{"formula": "BiSe3Si2Y6", "sg": "C2/m", "xc": "r2SCAN+rVV10", "density of states at the Fermi energy [per eV per atom]": 0.19}
{"formula": "SrCaPtAu", "sg": "F-43m", "xc": "r2SCAN meta-GGA", "avg. Bader vol. (Sr) [Å3]": 17.6, "avg. Bader vol. (Ca) [Å3]": 13.9, "avg. Bader vol. (Pt) [Å3]": 33.5, "avg. Bader vol. (Au) [Å3]": 31.3}
{"formula": "CrF6Na", "sg": "P-1", "xc": "r2SCAN+U", "heat of formation [eV/atom]": -2.55}
{"formula": "Mg2PdGa3", "sg": "Pmm2", "xc": "r2SCAN meta-GGA", "distance between the nearest palladium and gallium atoms [angstrom]": 2.50, "nearest-neighbour Ga–Ga distance [angstrom]": 2.51, "distance between the nearest magnesium and palladium atoms [angstrom]": 2.84, "distance between the nearest magnesium and gallium atoms [angstrom]": 2.86}
{"formula": "Au3Cu2", "sg": "C2/m", "xc": "r2SCAN meta-GGA", "copper 3d occupation number per atom": 9.8, "barycentre of the filled part of the Cu 3d band referenced to the Fermi energy [eV]": -2.46, "gold 5d occupation number per atom": 9.8, "barycentre of the filled part of the Au 5d band referenced to the Fermi energy [eV]": -4.66}
{"formula": "PSbSr3", "sg": "Pnma", "xc": "HSE06 hybrid DFT", "theoretical bandgap [eV]": 1.64}
{"formula": "SrPtAl", "sg": "Pnma", "xc": "r2SCAN meta-GGA", "average volume per atom [Å^3/atom]": 22.8}
{"formula": "Ta5NbSb2", "sg": "P-4m2", "xc": "r2SCAN meta-GGA", "remark": "metallic, and in good metals electrons carry most of the heat", "B/G ratio": 2.14, "longitudinal wave velocity [km/s]": 4.76, "vt [km/s]": 2.55, "mean acoustic wave velocity [km/s]": 2.85, "ΘD [K]": 322, "minimum lattice thermal conductivity [W/mK]": 0.79}